{"compound": "ZB indium(III) phosphide", "system": "complex formed by a P vacancy defect and Be on the In site, charge 0, Cs symmetry, local vibrational mode: the highest of 9", "method": "r²SCAN", "ω_harm [cm-1]": 558, "harmonic wavenumber for a supercell of 64 lattice sites with single-k-point sampling [cm-1]": 563}
{"compound": "HfO2 (polar orthorhombic Pca2₁) doped with Tm on 6.25% of the cation sublattice and charge-balanced by vacancies on 1.56% of O sites", "system": "cell and ions relaxed to zero stress, single Hf30Tm2O63 SQS cell", "method": "r²SCAN", "remark": "not checked against measurements", "polycrystalline bulk modulus in the Hill approximation [GPa]": 215, "GH [GPa]": 109}
{"compound": "one In atom adsorbed on Si(111) with each topmost Si atom capped by a single Cl", "method": "r2SCAN+rVV10", "remark": "this method missed its lab check on barriers; may depend on the cell and k-mesh", "lowest hopping diffusion barrier [eV]": 0.125}
{"compound": "Zn2SnO4", "space_group": "P4122", "system": "K on Zn's site, on the 4c site with 4 O neighbours at a mean 1.99 Å", "method": "r2SCAN with HSE06 band edges + a polaron self-interaction correction", "remark": "such peaks were too low in GaN; this method missed its lab check on levels", "peak photon energy emitted if electron capture by the 0 charge state is radiative [eV]": 1.50}
{"compound": "zincblende gallium(III) antimonide", "space_group": "#216", "system": "complex formed by a Sb vacancy defect and Ga on the Sb site, charge -1, atom: Ga with 4 Ga at 2.41 to 2.47 Å, part of the defect", "method": "r²SCAN", "ground-state Bader charge of Ga [e]": 0.00, "Δq_Bader(Ga) relative to the pristine bulk [e]": -0.31}
{"compound": "bixbyite indium sesquioxide", "space_group": "#206", "system": "Cd on the In site, charge 0, spin 1/2, on the In site with 6 O at a mean 2.19 Å, about C2 symmetry, nucleus: O with 3 In at 2.15 to 2.20 Å and 1 Cd at 2.25 Å, 2.82 Å from the atom with the most spin, mean of 2 alike", "method": "HSE06", "¹⁷O A-tensor eigenvalue of smallest magnitude [MHz]": 6.60, "intermediate-magnitude principal value of the ¹⁷O hyperfine tensor [MHz]": 6.77, "largest-magnitude principal value of the ¹⁷O hyperfine tensor [MHz]": -69.8, "core correction A1c to the ¹⁷O Fermi-contact hyperfine coupling [MHz]": 22.4}
{"compound": "WS2 monolayer", "system": "one impact of a neutral 25 eV H atom, incident along the normal, aimed at a point 0.1 Å from the highest W atom, on a line that passes 1.77 Å from S at the top and 1.80 Å from S at the top, slab at 0 K, at the moment of the greatest force on the projectile", "method": "RPBE on r2SCAN geometries", "remark": "not checked against measurements; one trajectory, not a mean", "potential energy relative to the slab at rest and the projectile at infinity [eV]": 24.85}
{"compound": "Ru(chd)(CO)3 adsorbed on Ru(10-15) precovered with 1.2 chd per nm²", "system": "1.69 nm² cell, chd: 1,3-cyclohexadiene", "method": "rev-vdW-DF2", "remark": "an adsorbed state may be short-lived", "Bader charge on the adsorbate (net) [e]": -1.17, "ΔΦ_ads [eV]": -0.11, "highest harmonic vibrational frequency of the adsorbate [cm-1]": 3065}
{"compound": "the reaction SiH3N(CH3)2* → SiH2N(CH3)2* + H* on Si-terminated TaSi2(10-12) precovered with 3.9 N(CH3)2 per nm²", "system": "1.53 nm² cell", "method": "RPBE//rev-vdW-DF2", "remark": "an adsorbed state may be short-lived; it may split as it lands; the layer rearranges into a higher form than its reference, and a lower one may exist; no saddle, as the path falls straight to the products; the reactant is unbound in this method, so this means little", "barrier along the proposed path, relative to the adsorbed reactant [eV]": 1.05}
{"compound": "bilayer of H-WSTe (S-W-Te from the bottom) on H-WSTe (Te-W-S from the bottom) in AbA BaB stacking", "system": "atomic planes listed from the bottom, A/B/C for anions and a/b/c for cations", "method": "optB86b-vdW", "remark": "not checked against measurements; sensitive to the choice of valence shells", "interlayer distance between facing atomic planes [Å]": 3.044}
{"compound": "4H-carborundum", "system": "complex formed by S on the C site and B on the C site, 4H polytype, charge +1, Cs symmetry, atom: the defect's B, with 4 Si as neighbours", "method": "PBEsol at r2SCAN's lattice", "highest single-atom vibrational wavenumber with all other atoms frozen [cm-1]": 846}
{"compound": "formation of Hf(SiHCl2)Cl3 from HfCl4 and SiHCl via gas-phase insertion", "method": "ωB97X-D3(BJ)", "remark": "the bond is only partly broken in the product", "entropy change of the reaction at 298 K and 1 bar [J/(mol K)]": -150.4, "ZPE correction to ΔH_rxn [kJ/mol]": 9.4}
{"compound": "C diffusion along the Σ9 (221)[1-10] STGB in fcc Ir", "method": "RPBE", "remark": "the same calculation in r2SCAN missed its lab check", "activation enthalpy of diffusion in the [1-10] direction, including any defect formation enthalpy [eV]": 0.58, "activation enthalpy of diffusion in the [11-4] direction, including any defect formation enthalpy [eV]": 2.10, "activation energy in the easiest direction minus the bulk value [eV]": -0.90, "minimum Qgb plus segregation energy, relative to lattice diffusion [eV]": -2.42}
{"compound": "wurtzite GaN", "space_group": "P63mc", "system": "As on N's site next to interstitial N, net spin 0 μB at charge +1 and 1 μB at charge 0, in a metastable form at charge +1", "method": "HSE06", "remark": "the pair isn't bound at some charges; such values missed their lab check", "emission linewidth at 0 K for electron capture by the +1 charge state [eV]": 0.40, "emission linewidth at 0 K for hole capture by the 0 charge state [eV]": 0.38}
{"compound": "α-cristobalite SiO2(101) with 4.9 single silanols per nm²", "system": "reaction O-SbCl2* + Sb(SiMe3)3 → O-SbCl(Sb(SiMe3)2)* + SiMe3Cl (ligand swap with a co-reactant; following O-H* + SbCl3 → O-SbCl2* + HCl; the grafted Sb is bonded to one O of the surface), 1.63 nm² cell", "method": "HSE06-D3(BJ)//r2SCAN+rVV10", "remark": "not checked against measurements", "E_ads before reaction (negative = bound) [eV]": -1.32, "reaction energy ΔE, separated reactants → separated products [eV]": -1.15, "energy of reaction from isolated reactants to adsorbed products, before any product desorbs [eV]": -1.94, "desorption energy of the gaseous product [eV]": 0.79}
{"compound": "(100) LiF surface", "system": "ligand transfer F* + AlF(CH3)2 → CH3* + AlF2(CH3), which hands CH3 to a top Li atom (originally bonded to 5 F), simulation cell with a 1.18 nm² cross-section parallel to the surface", "method": "rev-vdW-DF2//r2SCAN+rVV10", "remark": "r2SCAN+rVV10 missed its lab check on barriers; no saddle was found", "ΔE‡ relative to the adsorbed state [eV]": 2.92}
{"compound": "amorphous In-Zn-O with In:Zn = 1:5", "system": "Zn atom (bonded to 4 O at 1.93 to 2.00 Å), defect-free, melt-quenched sample 3", "method": "r2SCAN with semicore states", "remark": "such values missed their lab check; a learned potential made the glass", "nuclear quadrupole coupling constant C_Q of ⁶⁷Zn [MHz]": 10.5}
{"compound": "amorphous Ga-Zn-O with Ga:Zn = 2:1", "system": "Ga atom (neighbours O at 1.80, 1.87 and 1.90 Å; H at 1.60 Å; nearest metal Ga at 2.83 Å; 1.6 Å from the defect) at an O vacancy holding one H (charge +1; as H on metal; the missing O was bonded to 2 Ga and 2 Zn; nearest metals Ga at 1.7 Å, Ga at 2.2 Å, Zn at 2.5 Å, Zn at 2.5 Å and Zn at 2.9 Å)", "method": "LAK ΔSCF on r2SCAN geometries", "remark": "not checked against measurements; a learned potential made the glass; without the cell's charged background, about 0.2 eV higher per unit of positive charge", "ΔBE(Ga 2p) relative to the Ga mean in the defect-free film [eV]": 0.14}
{"compound": "amorphous Ga-Zn oxide (Ga:Zn = 1:1)", "system": "Zn atom (with a share of the trapped electrons; neighbours O at 1.95, 2.04 and 2.34 Å; nearest metal Ga at 2.41 Å; 2.73 Å from the defect) at interstitial H (charge -1; as a hydroxyl; nearest metals Zn at 2.2 Å, Ga at 2.5 Å, Zn at 2.5 Å, Zn at 2.7 Å and Ga at 3.0 Å)", "method": "r²SCAN", "remark": "such values missed their lab check; a learned potential made the glass; metals trap two of the electrons; the sign means little, as η is near 1", "nuclear quadrupole coupling constant C_Q of ⁶⁷Zn [MHz]": 26.8, "asymmetry ηQ of the quadrupole coupling tensor": 0.91}
{"compound": "thermal MoSi2 ALD (Mo(PF3)6 → SiH3Cl) on the Si-terminated (10-11) face of hexagonal-phase MoSi2", "system": "doses: 10 Pa for 2 s then 100 Pa for 10 s, with 5 s purges", "method": "a mean-field microkinetic model on RPBE//rev-vdW-DF2 (worse than guessing on published processes)", "remark": "this model missed its lab check; no growth of MoSi2; that may be false, as this functional puts deposition too far uphill", "net Mo deposition per ALD cycle at 100 °C [atoms/nm²]": 0.00, "net Si deposition per ALD cycle at 100 °C [atoms/nm²]": 0.00, "net Mo deposition per ALD cycle at 200 °C [atoms/nm²]": 0.00, "net Si deposition per ALD cycle at 200 °C [atoms/nm²]": 0.00, "net Mo deposition per ALD cycle at 300 °C [atoms/nm²]": 0.00, "net Si deposition per ALD cycle at 300 °C [atoms/nm²]": 0.00}
{"compound": "bare monoclinic HfO2(-111)", "system": "Cl atom (in Cl3Ge; bonded to Ge, and to Hf of the surface; one of 2 alike) of reacted GeCl4 (split into Cl3Ge (on Hf and O) and Cl (on Hf)), coverage 0.76 per nm²", "method": "HSE06 ΔSCF on r2SCAN+rVV10 geometries", "remark": "its lab check passed, but had no case like this; other products may be lower", "Cl 2p3/2 binding energy (referenced to the vacuum level of the adsorbate-free surface, calibrated to one measured line) [eV]": 205.60}
{"compound": "O_i near the a-HfO2/a-In2O3 interface", "system": "in a-HfO2 2.4 Å from interface 1, nearest neighbours 1 Hf + 2 O when q = +2, 2 Hf + 2 In when q = -2", "method": "HSE06", "remark": "one site in one model; the defect moves or rebonds away from this site; this method missed its lab check", "a_iso (17O, atom with the most spin, q = +1) [MHz]": -80.1}
{"compound": "clean (010) face of orthorhombic NiSi (Pnma, shortest axis b)", "system": "C atom (bonded to H and 2 C, and to Ni of the surface) of intact adsorbed RuCp2, adsorbate coverage of 0.89 per nm²", "method": "PBEsol ΔSCF on r2SCAN+rVV10 geometries", "remark": "not checked against measurements; the thin slab distorts; the surface is metastable, as it has a lower form; partly dissociated, with a bond stretched by over 18%", "C 1s core-level shift relative to C bonded to H, 2 C and Ru in gas-phase RuCp2 (adsorbate-free surface's work function added) [eV]": -1.20}
{"compound": "pristine RuO2(110)", "system": "ordered monolayer of the amine C4H11N (R-NH2 → RNH2*, R = butyl), 3.4 molecules/nm², 2 per cell", "method": "r2SCAN+rVV10 on rev-vdW-DF2 geometries", "remark": "not checked against measurements; r2SCAN+rVV10's magnetism here may be an artefact; without spin, though the layer may be magnetic", "monolayer formation energy per molecule from the uncoated substrate and the vapor (negative values favorable) [eV]": -2.28}
{"compound": "2H-MoTe2:Ta (P63/mmc, [Ta] = 5.4×10²⁰ cm⁻³, 4.17% of Mo sites)", "system": "bulk layered structure, periodically repeated neutral impurities, r2SCAN+rVV10 lattice of the pure host, spin-orbit coupling not included", "method": "HSE06 on r2SCAN+rVV10 geometries", "remark": "this method missed its lab check", "c-axis optical mass m*_opt (undoped host, rigid bands, same hole concentration) [m0]": 2.13, "rigid-band in-plane (⊥ c) optical effective mass of the undoped host at the same hole density [m0]": 0.909}
{"compound": "(Li, Nb) co-doped layered hexagonal GaN with 16.7% Li and 16.7% Nb on the cation sites, layers held flat", "system": "cell and ions relaxed to zero stress, single Ga32Li8Nb8N48 SQS cell", "method": "r2SCAN+rVV10", "effective number of nearest neighbors of Ga": 3.7, "mean bond length of gallium atoms [Å]": 1.957, "effective number of nearest neighbors of Li": 4.1, "mean bond length of lithium atoms [Å]": 2.082, "effective number of nearest neighbors of Nb": 4.1, "mean bond length of niobium atoms [Å]": 1.978}
{"compound": "amorphous In-Zn-O with In:Zn = 2:1", "system": "O atom (bonded to 3 In at 2.08 to 2.14 Å), defect-free, melt-quenched sample 7", "method": "r2SCAN with semicore states", "remark": "such values missed their lab check; a learned potential made the glass", "NQCC C_Q for ¹⁷O [MHz]": 4.82}
{"compound": "the aqueous oxidation of the Ge-H bond of Ge(GeH3)3-H (a cluster model of germanium) by H2O2 with NH3", "system": "3 further explicit waters, etchant at 1 mol/L, its parts already together, one-step oxidation", "method": "ωB97M-V/SMD//B3LYP-D4", "remark": "this method missed its lab check; probably too high, as this functional overestimates saddles with a long O-O bond; ωB97M-V's barriers for Ge and SiGe are far above those from measured etch rates", "gas-phase electronic energy term in the Gibbs free energy barrier ΔG‡ at 25 °C [kJ/mol]": 126.0, "implicit solvation contribution to the free energy barrier at 25 °C [kJ/mol]": -35.7, "zero-point energy contribution to the Gibbs free energy of activation at 25 °C [kJ/mol]": -1.1, "thermal contribution to the activation enthalpy (excluding zero-point energy) at 25 °C [kJ/mol]": 0.8, "entropy correction (-TΔS) to the Gibbs activation energy at 25 °C [kJ/mol]": 56.6}
{"compound": "C on O's site in a stack of amorphous HfO2 between TiN(001) electrodes", "system": "2.3 Å from the electrode's outer plane at interface 1, at a site bonded to 2 Hf + 1 Ti, 8.6×10¹³ per cm²", "method": "r²SCAN", "remark": "one site in one model; includes another atom's leaving its site", "change in the electrode's Bader electron count caused by the defect": -0.81, "minimum bond length at the C atom (C–Hf bond) [Å]": 2.060, "atoms-in-molecules (AIM) net charge on the carbon atom [e]": -1.87}
{"compound": "amorphous Ga-Zn oxide (Ga:Zn = 1:5)", "system": "O atom (bonded to 2 Ga and 1 Zn; 3.04 Å from the defect) at interstitial H (charge -1; as a hydroxyl; nearest metals Ga at 2.4 Å, Zn at 2.4 Å, Zn at 2.8 Å, Zn at 3.0 Å and Zn at 3.1 Å)", "method": "LAK on r2SCAN geometries", "remark": "such values missed their lab check; a learned potential made the glass; metals trap two of the electrons, and in HSE06 such forms are almost never as stable as charge +1; includes a lasting rearrangement of the glass", "NQCC C_Q for ¹⁷O [MHz]": 4.08}
{"compound": "Si0.5Ge0.5(100)-(2×1), with one Cl on each dimer atom", "system": "etch step (*Ge)2SiCl2 + Cl(g) → (*Ge)SiCl3 + *Ge• (Cl• breaking the Si-Ge back bond, from the Si side; once the site has reacted with 1 Cl2), four-coordinate silicon site, initial bond distances 2.03 and 2.09 Å to chlorine, 2.37 and 2.43 Å to germanium, 1.22 nm² cell", "method": "HSE06-D3(BJ)//r2SCAN+rVV10 with a ωB97M-V cluster correction", "remark": "r2SCAN+rVV10 missed its lab check on barriers; a higher saddle may lie on the way; includes the strain of a crowded layer; one random arrangement of the alloy; semilocal DFT tends to lower or remove radicals' barriers; the path was followed in a higher electronic state; the saddle covers only a later part of the step; the saddle may be that of another motion; without the halogen atom's spin-orbit coupling", "transition-state energy relative to the separated reactants [eV]": -0.14}
{"compound": "clean Si(001)-2×1, with its top layer of As", "system": "neutral Pb atom on Si's site, 2.36 nm² cell", "method": "r2SCAN+rVV10", "remark": "includes a rearrangement of the surface", "mean Pb–host bond length in the third atomic layer (under a dimer row) [Å]": 2.55}